Q: What does r²SCAN give for substitutional As on the O site in magnesium monoxide in Fm3̄m (neutral charge state with 1 unpaired electron)?
A: The distance from As to Mg (the 6 nearest Mg) is 2.33 Å and the stretching force constant between As and Mg (the 6 nearest Mg) is 9.7 eV/Å².